| Crystal | Space group | Case | Theory | Remark | Result |
|---|---|---|---|---|---|
| CH2C(O)CHCCHC adsorbed on Ir(111) | - | - | rev-vdW-DF2 | - | adsorbate net charge from Bader charge analysis -0.94 e; ΔΦ (after minus before adsorption) at one adsorbate per 1.03 nm² -0.76 eV; harmonic ν$_{max}$ of the adsorbate 3066 cm⁻¹ |
| elementary step SiH$_{3}$Br* + * → SiH$_{2}$Br* + H* on tetragonal WSi$_{2}$(112) with Si termination | - | - | optB88-vdW//rev-vdW-DF2 | not checked against measurements | ΔE of reaction with adsorbates at infinite separation -1.17 eV |
| gaseous LaH(OMe)2 | - | name: hydridodimethoxolanthanum | ωB97M-V//ωB97X-D3(BJ) | - | cation relaxation energy (E$_{rearranged}$ − E$_{neutral}$ geometry) -1.60 eV; energy of the relaxed anion relative to the anion at the neutral geometry -0.03 eV |
| amorphous indium gallium zinc oxide with an atomic ratio of In:Ga:Zn = 2:1:3 | - | Ga atom (bonded to 4 O at 1.85 to 1.86 Å), melt-quench model no. 1, without defects | r2SCAN with semicore states | such values missed their lab check; a learned potential made the glass | NQCC C_Q for Ga-71 -6.4 MHz |
| YSi | Cmcm | C on Si's site | DFT-r2SCAN | another form has nearly the same energy | defect relaxation volume (192-site supercell) -9.6 Å^3; nearest defect atom–Si distance 2.05 angstrom; Δr(C), displacement of the defect atom from the site centre 0.62 angstrom; Bader charge of the C defect atom -2.08 e |
| amorphous Ga2O3 | - | O atom (bonded to 4 Ga; 3.16 Å from the defect) at an O vacancy holding one H (charge +1; as H on metal; the missing O was bonded to 3 Ga; nearest metals Ga at 1.7 Å, Ga at 1.9 Å, Ga at 2.1 Å, Ga at 3.3 Å and Ga at 3.4 Å) | DFT-r2SCAN | such values missed their lab check; a learned potential made the glass | ¹⁷O quadrupolar coupling constant C_Q 2.60 MHz; quadrupolar asymmetry parameter η$_{Q}$ 0.50 |
| the gas-phase reaction RhCp(CO)(PMe3) → RhCp(PMe3) + CO | - | - | PBE0-D3(BJ) | not checked against measurements; a ground state's spin is unsure | reaction enthalpy for bond cleavage at 298 K 259.8 kJ/mol; entropy of reaction, ΔS$_{rxn}$ (T = 298 K, P = 1 bar) 172 J/(mol K) |
| a 6-layer stack of MoSe2 in AbA BcB CaC AbA BcB CaC stacking | - | sites lettered from the bottom, anions in capitals | optB86b-vdW | not checked against measurements | interlayer distance between the facing atomic planes of layers 1 and 2 from the bottom 3.166 angstrom; interlayer distance between the facing atomic planes of layers 2 and 3 from the bottom 3.168 angstrom; interlayer distance between the facing atomic planes of layers 3 and 4 from the bottom 3.169 angstrom; interlayer distance between the facing atomic planes of layers 4 and 5 from the bottom 3.168 angstrom; interlayer distance between the facing atomic planes of layers 5 and 6 from the bottom 3.167 angstrom |
| an N vacancy near the interface of Si3N4 on the polar faces of Al0.25Ga0.75N | - | 4.0 Å into the amorphous Si3N4 from interface 2, the N face, (000-1), of Al0.25Ga0.75N against Si3N4, at a site bonded to 3 Si | DFT-HSE06 | one site in one model; one charge is only metastable; this method missed its lab check | ε(+1/0) − E$_{VBM}$, Al$_{0.25}$Ga$_{0.75}$N 3.93 eV; (+1/0) charge transition level below the CBM of Al$_{0.25}$Ga$_{0.75}$N -0.20 eV; trap energy E$_{T}$ − E$_{V}$ for the +1/0 transition, with respect to the a-Si$_{3}$N$_{4}$ valence band 3.28 eV; energy from the +1/0 transition level up to the amorphous Si$_{3}$N$_{4}$ CBM 1.17 eV |
| isolated neutral Ru–Tl atom pair | - | lowest state found, head-on (180° c.m. scattering), c.m. energies | scalar-relativistic MP2 | not checked against measurements | minimum approach distance at an energy of 300 eV 0.991 angstrom; minimum approach distance at an energy of 1000 eV 0.747 angstrom |
| silanol-terminated SiO$_{2}$(101) in the α-cristobalite structure, α$_{OH}$ = 4.9 OH/nm² (single silanols only) | - | reaction O-H* + TaCl5 → O-TaCl4* + HCl (first ligand exchange), in-plane supercell area 1.63 nm² | transition-state theory on ωB97M-V//r2SCAN+rVV10 | r2SCAN+rVV10 missed its lab check on barriers; the products lie above the transition state | common logarithm of the rate constant in s⁻¹ for the adsorbed reactant to cross the barrier at 100 °C 6.5; common logarithm of the rate constant in s⁻¹ for the adsorbed reactant to cross the barrier at 200 °C 7.8; common logarithm of the rate constant in s⁻¹ for the adsorbed reactant to cross the barrier at 300 °C 8.6; common logarithm of the rate constant in s⁻¹ for the adsorbed reactant to cross the barrier at 400 °C 9.1 |
| gaseous WBr6⁺ | - | doublet, rearranged, cation of: tungsten hexabromide | ωB97X-D3(BJ) | - | vibrational zero-point energy 0.148 eV; min. harmonic vib. freq. 33 cm⁻¹; highest harmonic frequency 346 cm⁻¹ |